Computed values

The step along [010] on the Al-ended (100) surface of NiAl (Pm-3m) (unreconstructed, one layer high, from the vicinal (501) surface with terraces 14.3 Å wide, lowest-energy edge termination in PBEsol at midway chemical potentials, whose least coordinated atom is Al with 8 neighbours, with 0.5 fewer Al atoms per period than the crystal and its terraces would have, for the Al atom with 8 neighbours within 2.98 Å) was studied in GGA-PBEsol, where its atomic shift from the bulk-truncated position perpendicular to the vicinal plane (positive toward the vacuum) equals -0.08 Å and its mean bond strain with respect to the bulk crystal equals -1.2 %.
Within GGA-PBEsol, the [001] step on the (110) surface of RuAl (Pm-3m, no. 221) ((430) vicinal, 14.7 Å terraces, step height 1 layer, no reconstruction, 2nd-lowest-energy edge termination (PBEsol, midpoint μ), min. CN = 8 at Ru, Al deficit 0.5 atoms/period vs bulk + terraces, mean of Ru sites with CN = 10 (r_cut = 3.09 Å)) is found to have an atomic shift from the bulk-truncated position perpendicular to the vicinal plane (positive toward the vacuum) of -0.03 Å, a mean bond strain with respect to the bulk crystal of -0.1 % and an occupied d-band center relative to the Fermi level of -1.81 eV.
a CoSi2(311) slab (Fm-3m, no. 225) (fluorite-type structure, 16.0 Å slab, relaxed in the 1×1 cell, cut between atomic planes 0.40 Å apart, with Co outermost on one side and Si on the other, on the side cut with Si outermost, for the Si atom 1.39 Å below the outermost atom) was studied in r²SCAN (remark: may be of another magnetic state; r2SCAN probably overstates the clean faces' magnetism), where its outward relaxation relative to the bulk-terminated position equals 0.02 Å, its in-plane shift Δr∥ from the bulk lattice site equals 0.02 Å, its Bader effective charge Q equals 0.44 e and its minimum Si-Co distance equals 2.252 Å.